Simulation summary

| crystal | case | method | remark | quadrupole coupling C_Q of ¹⁷O [MHz] | field-gradient asymmetry η |
|---|---|---|---|---|---|
| a-InGaZnO4 (cooling rate 270 K/ps) | O atom (bonded to 2 In and 1 Ga; 3.25 Å from the defect) at an O vacancy holding two H (charge +2; as one H on metal and a hydroxyl; the missing O was bonded to 2 In and 2 Zn; nearest metals Zn at 1.7 Å, Zn at 1.9 Å, In at 2.9 Å, In at 3.4 Å and Ga at 3.5 Å) | DFT (r2SCAN) | such values missed their lab check; a learned potential made the glass; includes a lasting rearrangement of the glass | 4.83 | 0.30 |